Computed values

Q: What does PET-OMAD-S (machine-learned potential) give for wolframite-type ScNbO₄ (space group P2/c, monoclinic)?
A: The arithmetic mean of the Voigt and Reuss shear moduli is 60.74 GPa, the Young's modulus (Voigt–Reuss–Hill average) is 162.4 GPa, the maximum zone-centre phonon frequency ω_max of the modelled cell is 794.3 cm^-1, the VRH Poisson's ratio is 0.337, the polycrystalline longitudinal sound velocity is 7.130 km/s and the polycrystalline shear wave velocity is 3.538 km/s.

Task: estimate the PET-OMAD-S (machine-learned potential) result for Cs₂PdS₂ (space group Immm, orthorhombic).
Answer: arithmetic mean of the Voigt and Reuss shear moduli 16.82 GPa, Young's modulus (Voigt–Reuss–Hill average) 43.32 GPa, VRH Poisson's ratio 0.288, polycrystalline longitudinal sound velocity 3.297 km/s, polycrystalline shear wave velocity 1.799 km/s and Debye temperature derived from elastic moduli 197.0 K